Calculated properties

ScGaO3 [R3c], neutral Li interstitial, 40-atom cell
functional: PBEsol
largest shift of a host atom: 0.362 Å

Ca6SnGeO2 [Fm-3m, cubic], neutral Sn self-interstitial, supercell of 30 atoms
functional: PBEsol
largest shift of a host atom: 1.866 Å

SrCa6Pb [P4/mmm], neutral Pb interstitial, 32-atom cell
functional: PBEsol
largest shift of a host atom: 0.972 Å

Ga3Al3As5Sb [P3m1, trigonal], neutral Al self-interstitial, supercell of 36 atoms
functional: PBE
largest shift of a host atom: 0.098 Å

RbBr [P4/mmm, tetragonal], neutral Rb self-interstitial, (001)-oriented, in-plane biaxial strain of +1%, supercell size 32 atoms
functional: LDA
largest shift of a host atom: 1.057 Å

Nb2W2S7Se [P3m1, trigonal], neutral Nb self-interstitial, supercell of 36 atoms
functional: PBE+D3(BJ)
largest shift of a host atom: 1.431 Å

RuZnB4 [Pmm2, orthorhombic], neutral H in an interstitial position, supercell of 24 atoms
functional: PBE
largest shift of a host atom: 0.094 Å

MgZnAl4O8 [F-43m, cubic], neutral Li in an interstitial position, supercell of 28 atoms
functional: PBEsol
largest shift of a host atom: 0.314 Å

ordered AlP0.75As0.25 [Amm2, orthorhombic], neutral Cu in an interstitial position, supercell of 32 atoms
functional: r²SCAN
largest shift of a host atom: 0.060 Å

Sr2NiTeO6 [I4/m, tetragonal], neutral H in an interstitial position, supercell of 30 atoms
functional: PBE
largest shift of a host atom: 0.202 Å

alpha-Si3N4 [P31c, trigonal], neutral O in an interstitial position, supercell of 28 atoms
functional: PBE
largest shift of a host atom: 0.263 Å

beta-LiAl, neutral Li self-interstitial, supercell of 32 atoms
functional: PBEsol
largest shift of a host atom: 0.747 Å